optB88-vdW//r2SCAN+rVV10 predicts that the reaction Hf(NMe2)4 → C8H23HfN4* + H* (by C-H scission; Hf(NMe2)4 = tetrakis(dimethylamido)hafnium) at a full inhibitor layer of diethyl sulfide (bound by Et2S → C2H5S* + C2H5*; 2.5 per nm²), less one molecule per cell, on bare Ru(0001) surface (slab cell with a surface area of 1.57 nm²) (remark: not checked against measurements; no path to this product was searched; the inhibitors move aside, over an unknown barrier) has a reaction energy from the separated reactants to the adsorbed products of -1.61 eV.